With RPBE, we obtain for a supported Al_2 cluster on Mo(110) with a half-monolayer (2×1) adlayer of O in 3-fold hollows (putative global minimum, including any reaction with the surface) (remark: the same calculation in r2SCAN+rVV10 missed its lab check; it reacts with the surface, and a lower structure may well be missing) a binding energy per atom against isolated adatoms (positive if bound) of 0.56 eV, an energy per atom relative to the bulk metal of -0.18 eV and a binding energy per atom against free atoms (positive if bound) of 3.34 eV.

With r2SCAN meta-GGA, we obtain for HfO2:Se in the polar Pca21 orthorhombic phase, 1.56% anion-site substitution (uniform P → −P switching, O through the cation planes via Pbcm, unstressed Hf32O63Se cell) (remark: not checked against measurements) a switching barrier of 154.0 meV per formula unit, an energy of the reversed state relative to the start, with the dopants left in place of 0.1 meV per formula unit and a spontaneous polarization (half the charge switched along c) of 66.4 μC/cm².

With HSE06 on r2SCAN geometries, we obtain for an O atom (bonded to 4 In; 3.55 Å from the defect) at an O vacancy holding two H (charge +2; as one H on metal and a hydroxyl; the missing O was bonded to 4 In; nearest metals In at 2.0 Å, In at 2.3 Å, In at 2.4 Å, In at 2.9 Å and In at 4.0 Å) in a-In2O3 (remark: such values missed their lab check; a learned potential made the glass) a quadrupole coupling C_Q of ¹⁷O of -2.81 MHz.

With PBEsol ΔSCF on r2SCAN+rVV10 geometries, we obtain for an O atom (bonded to H and C; donating an H bond to O) of intact adsorbed acetic acid on hydroxylated m-HfO2(001) slab with 7.6 bridge-bonded OH per nm² of surface (adsorbate coverage of 0.95 per nm²) (remark: not checked against measurements; at best metastable, as a reacted form is lower) a core-level O 1s binding-energy shift (relative to O bonded to H and C in gaseous AcOH) of -1.26 eV.

Calculations on the removal of one surface atom as Ti(g) on rearranged form of bare C54-TiSi2(001), after adsorbing 11.5 S per nm² (1.57 nm² cell) with RPBE//r2SCAN+rVV10 (remark: not checked against measurements; a rebuilt layer, which a real surface needn't reach; an upper bound) yield a removal energy (at the easiest site found, with any ligands taken from the surface) of 6.67 eV.

With r2SCAN+rVV10//rev-vdW-DF2, we obtain for Al(C2H5)2 on the Al/Ru-terminated (110) surface of RuAl (remark: the same calculation in rev-vdW-DF2 missed its lab check; the slab's lower magnetic state isn't used) a formation energy (against Al(s), CH4(g) and H2(g)) of 1.00 eV.

With r2SCAN meta-GGA, we obtain for an O atom (bonded to 1 In and 2 Ga at 1.84 to 2.23 Å) in amorphous multicomponent oxide with In, Ga and Zn cations in a mole ratio of 2:3:1 (defect-free, melt-quenched sample 6) (remark: such values missed their lab check; a learned potential made the glass) a quadrupole coupling C_Q of ¹⁷O of 5.47 MHz and a field-gradient asymmetry η of 0.65.

Calculations on a V_O–H pair near the SiO2/GaN(1-100) heterointerface (d_int = 0.7 Å (in a-SiO2, from interface #1)) with HSE06 hybrid DFT (remark: one site in one model; the passivant doesn't stay bonded at the defect; its depth differs with its charge; not checked against measurements) yield a binding energy (positive if bound) relative to a free H atom (charge +2 before and after) of 3.17 eV.

With HSE06-D3(BJ)//r2SCAN+rVV10 with a ωB97M-V cluster correction, we obtain for the reaction N-H* + SiH3(NsBu2) → N-SiH3* + HNsBu2 (first ligand exchange; NsBu2 = di-sec-butylamido) on (0001) face of β-Si3N4 bearing 6.0 NH2 and 6.0 NH per 100 Å² (periodic cell with a 1.50 nm² cross section) (remark: r2SCAN+rVV10 missed its lab check on barriers) an activation barrier (from the adsorbed state) of 1.54 eV, a transition-state energy (relative to the separated reactants) of 0.84 eV, a reverse barrier (from the adsorbed products) of 1.57 eV and an overall barrier (largest rise from any state to a later one, desorption included) of 1.54 eV.

With DFT-LDA, we obtain for monoclinic HfO2, space group P21/c, with Sc on 3.12% and V on 3.12% of cation sites (fully relaxed, single Hf30ScVO64 SQS) (remark: not checked against measurements) a shortest edge of the pseudocubic cell of 5.036 Å, a middle edge of the pseudocubic cell of 5.129 Å and a longest edge of the pseudocubic cell of 5.206 Å.

With HSE06 on r2SCAN+rVV10 geometries, we obtain for vacancy-compensated layered hexagonal AlN (buckling fixed at zero, 6.25 cation% Mg, 2.08% of N sites vacant) (fully relaxed, single Al45Mg3N47 SQS) (remark: not checked against measurements) an energy relative to the wurtzite phase of 154.4 meV per formula unit.

With PBEsol ΔSCF on r2SCAN+rVV10 geometries, we obtain for an O atom (bonded to C and Nb; one of 5 alike) of intact adsorbed Nb(OEt)5 on α-cristobalite SiO2(101) with 4.9 single silanols per nm² (coverage 0.61 per nm²) (remark: not checked against measurements) a core-level O 1s binding-energy shift (relative to O bonded to C and Nb in gaseous Nb(OEt)5) of -0.25 eV.

Calculations on an In atom (bonded to 5 O; 3.44 Å from the defect) at an O vacancy with one H 2.1 Å away (charge -1; as H on metal; the missing O was bonded to 2 In and 2 Zn; the metals nearest to the vacant site are In at 1.4 Å, Zn at 2.2 Å, Zn at 2.6 Å, Zn at 2.7 Å and In at 2.7 Å) in amorphous multicomponent oxide with In, Ga and Zn cations in a mole ratio of 5:1:6 with HSE06 on r2SCAN geometries (remark: such values missed their lab check, which had only other elements; a learned potential made the glass; the structure isn't a minimum in HSE06; it may ionize in a larger cell; metals trap two of the electrons, and in HSE06 such forms are almost never as stable as charge +1) yield a quadrupole coupling C_Q of ¹¹⁵In of 135 MHz.

Calculations on a free-standing 0.97 nm diameter [100] nanowire of Mo3Al in Pm-3n (24 atoms per repeat, as Al6Mo18, 300 K, current along the wire, by projection on atomic spheres) with r2SCAN meta-GGA (remark: magnetic here, unlike the bulk, perhaps spuriously; functionals differ widely on its moments) yield a share of the ballistic conductance (on the undercoordinated atoms) of 82.0 %.

Calculations on a short-circuited TiN(111)/Al0.67Sc0.33N(0001)/TiN(111) capacitor with a wurtzite film and Ti-terminated electrodes (8 cation planes thick, ordered alloy with zigzag chains of the rarer cation, rock-salt TiN strained to fit the film, single domain, with Si in place of all the outermost cations at its top interface, polarized toward the top interface, at the interface that the polarization points away from) with r2SCAN+rVV10 (remark: not checked against measurements; the electrode is strained by up to 5.6%) yield an areal density of contacts from the film's Sc to the electrode's Ti of 14.5 per nm², a shortest length of contacts from the film's Sc to the electrode's Ti of 2.69 Å and a mean length of contacts from the film's Sc to the electrode's Ti of 3.17 Å.

With HSE06 on r2SCAN geometries, we obtain for a Ga atom (bonded to 5 O at 1.89 to 2.05 Å) in amorphous In-Ga-Zn oxide (In:Ga:Zn = 1:4:1) (defect-free, quenched sample 7) (remark: such values missed their lab check; a learned potential made the glass) a quadrupole coupling C_Q of ⁷¹Ga of 16.4 MHz.

Calculations on the reaction SiH4(g) → SiH3* + H* (dissociative adsorption; SiH3 goes to the N atom and H to the In atom) at two bonded surface atoms (bare In and bare N) on unpassivated clean InN(11-20) surface (1.40 nm² slab cell) with rev-vdW-DF2//r2SCAN+rVV10 (remark: not checked against measurements) yield a reaction energy (from the separated reactants to the product) of -1.85 eV.

With PBEsol ΔSCF on r2SCAN+rVV10 geometries, we obtain for an O atom (in C5H7O2; bonded to C, and to Ir of the surface; O-C 1.26 Å, O-surface Ir 2.16 Å) of the adsorbed product of the step Cu(acac)2 → Cu(acac)* + acac* on adsorbate-free Ir (111) facet (adsorbate coverage of 0.98 per nm²) (remark: its lab check passed, but had no case like this; the product may have lower forms) a core-level O 1s binding energy (from the Fermi level, calibrated to one measured line) of 531.10 eV.

With BEEF-vdW on rev-vdW-DF2 geometries, we obtain for an ordered monolayer of the alcohol C4H10O (R-OH → RO* + ½ H2, R = butyl) on clean TiN(100) surface (grafting density 3.2 molecules/nm², 2 per simulation cell) (remark: not checked against measurements) a reaction energy per molecule (from the uncoated surface and the gas, negative if favourable) of -1.34 eV and a work function of the uncoated surface of 3.14 eV.

With HSE06 hybrid DFT, we obtain for C on Si's site next to Sc on Si's site in 4H-SiC in P63mc (4H polytype, charge 0, spin 1/2, on the hexagonal site of Si and the quasi-cubic site of Si, about Cs symmetry, nucleus: Si with 4 C at 1.84 to 1.88 Å, 1.86 Å from the atom with the most spin, mean of 2 alike) a net spin on the atom (in its Voronoi cell) of 0.010 electrons, a net s spin on the atom (in its PAW sphere) of -0.003 electrons, a net p spin on the atom (in its PAW sphere) of -0.007 electrons and a net d spin on the atom (in its PAW sphere) of 0.012 electrons.

With PBEsol ΔSCF on r2SCAN+rVV10 geometries, we obtain for a Si atom (in Cl3Si; bonded to 3 Cl, and to Al of the surface) of the adsorbed product of the step Si2Cl6 → SiCl3* + SiCl3* (SiCl3 = trichlorosilyl) on clean AlN(10-10) (adsorbate coverage of 1.08 per nm²) (remark: its lab check passed, but had no case like this; the product may have lower forms) a core-level Si 2p3/2 binding energy (from the vacuum level of the adsorbate-free surface, calibrated to one measured line) of 107.14 eV.

With HSE06 on r2SCAN geometries, we obtain for a Zn atom (bonded to 4 O; 3.44 Å from the defect) at an O vacancy with one H 2.4 Å away (charge -1; as H on metal; the missing O was bonded to 2 In and 2 Zn; the metals nearest to the vacant site are In at 1.8 Å, Zn at 2.2 Å, In at 2.4 Å, Zn at 2.4 Å and Zn at 3.5 Å) in a-InZnO (In:Zn = 1:2) (remark: such values missed their lab check; a learned potential made the glass; it may ionize in a larger cell; metals trap two of the electrons, and in HSE06 such forms are almost never as stable as charge +1) a quadrupole coupling C_Q of ⁶⁷Zn of 16.2 MHz.

Calculations on the reaction Ru(CH3C(CH2)CC(CH2)CH3)(dmpd)* → Ru(dmpd)* + CH3C(CH2)CC(CH2)CH3* on Ru(10-11) (dmpd: 2,4-dimethylpentadienyl) with rev-vdW-DF2 (remark: this method puts whole depositions too far uphill; close to its periodic image, so may depend on the cell's size) yield a reaction energy (each species adsorbed separately) of -0.66 eV.

With r2SCAN meta-GGA, we obtain for H interstitial in 4:1:1 (In:Ga:Sn) amorphous In-Ga-Sn oxide (charge -1 (hydroxyl), O–Ga bond length 2.02 Å, O–In 2.17 and 2.30 Å, H to next O 1.63 Å) (remark: a learned potential made the glass; this method's wavenumbers just missed their lab check) a harmonic O-H stretch wavenumber of 3169 cm-1, a O-H bond length of 0.990 Å and a Bader charge of H of 0.62 e.